First-principles data

Task: estimate the r2SCAN result for Ca1 K2 O6 P2 in C2/m, monoclinic.
Answer: magnitude of CQ(Ca) 0.594 MHz, highest pure quadrupole resonance frequency of calcium 0.118 MHz, phosphorus electric field gradient (Vzz) -0.80 ×10²¹ V/m² and asymmetry parameter η of the P EFG tensor 0.23

Task: estimate the r2SCAN result for CaMg4Pt2 in P42/mnm.
Answer: magnitude of CQ(Mg) 8.68 MHz and highest pure quadrupole resonance frequency of magnesium 2.51 MHz

Task: estimate the r²SCAN+rVV10 result for Dy1 Rb1 Te3 Zn1 in Cmcm, orthorhombic.
Answer: magnitude of CQ(Zn) 7.95 MHz and highest pure quadrupole resonance frequency of zinc 2.25 MHz

Q: What does r2SCAN give for Al1 Pd4 Sr4 in P4_2/n, tetragonal?
A: The magnitude of CQ(Pd) is 107 MHz, the highest pure quadrupole resonance frequency of palladium is 29.9 MHz, the aluminum electric field gradient (Vzz) is 2.52 ×10²¹ V/m², the asymmetry parameter η of the Al EFG tensor is 0.00, the magnitude of CQ(Al) is 8.92 MHz and the highest pure quadrupole resonance frequency of aluminum is 2.68 MHz.